Computed values

According to B3LYP-D4/C-PCM with 12 explicit outer waters, aqueous [PbCl(H2O)3]⁺ (seesaw, singlet) has a mean bond length from Pb to Cl of 2.735 Å, a mean bond length from Pb to water of 2.531 Å, a number of hydrogen bonds donated to the outer waters of 6 and a number of hydrogen bonds accepted from the outer waters of 3.